Simulation summary

1. wurtzite aluminium nitride, nearest-neighbor Ca(Al)–Ti(Al) pair, charge -1, spin 1/2, about Cs symmetry, nucleus: N with 2 Al at 1.84 Å, 1 Ti at 1.90 Å and 1 Ca at 2.26 Å, 1.9 Å from the atom with the most spin: DD-PBE0 on HSE06 geometries isotropic ¹⁴N hyperfine coupling a -3.78 MHz, axial ¹⁴N hyperfine coupling b (A∥ = a + 2b) -0.71 MHz, quadrupole coupling eQVzz/h of ¹⁴N 0.60 MHz, net spin on the atom (in its Voronoi cell) -0.004 electrons
2. BN (boron nitride) (F-43m, cubic), nearest-neighbor C(B)–Mg(B) pair, charge +1, spin 1/2, about Cs symmetry, nucleus: N with 4 B at 1.55 to 1.57 Å, 2.33 Å from the atom with the most spin: r²SCAN on HSE06 geometries (remark: in a test radical the isotropic part was over 25% off the all-electron value) isotropic ¹⁴N hyperfine coupling a 5.46 MHz, axial ¹⁴N hyperfine coupling b (A∥ = a + 2b) 3.67 MHz
3. wurtzite gallium mononitride (P63mc, hexagonal), nearest-neighbor Be(Ga)–V(Ga) pair, charge -2, spin 1, about C1 symmetry, nucleus: N with 1 Be at 1.76 Å and 2 Ga at 1.92 to 1.93 Å, with the most spin: HSE06 isotropic ¹⁴N hyperfine coupling a 16.0 MHz, axial ¹⁴N hyperfine coupling b (A∥ = a + 2b) 19.6 MHz, quadrupole coupling eQVzz/h of ¹⁴N 4.44 MHz, field-gradient asymmetry η 0.29, net spin on the atom (in its Voronoi cell) 0.871 electrons, net s spin on the atom (in its PAW sphere) 0.022 electrons